Computed values

Within transition-state theory on HSE06-D3(BJ)//r2SCAN+rVV10, the reaction O-H* + HfCl4 → O-HfCl3* + HCl at a full inhibitor layer of aniline (bound by aniline → C6H6N* + H*; 1.4 per nm²), less one molecule per cell, on dried a-SiO<sub>2</sub> with strained, exposed Si sites and 1.4 free OH/nm² (A = 1.45 nm², P = 10 Pa) (remark: not checked against measurements; one patch of a glass that a learned potential made; the slab has a lower form; with estimated vibrations) is found to have a log10 of the rate constant of the reaction from the adsorbed state in s⁻¹ (250 °C) of 1.3.

Within transition-state theory on optB88-vdW//r2SCAN+rVV10, the reaction [C4H10O3Si]H* + MoCl5 → [C4H10O3Si]MoCl4* + HCl at a full inhibitor layer of butyltrihydroxysilane (bound by Si(nBu)(OH)3 → SiC4H11O3* + ½ H2; 5.6 per nm²) on bare (100) face of TiN (A = 1.78 nm², P = 10 Pa) (remark: not checked against measurements; from a constrained structure, not a true saddle; its electronic state is in doubt; the adsorbed precursor is ionized, so this holds only at about one per cell; with estimated vibrations) is found to have a log10 of the rate constant of the reaction from the adsorbed state in s⁻¹ (400 °C) of -30.5.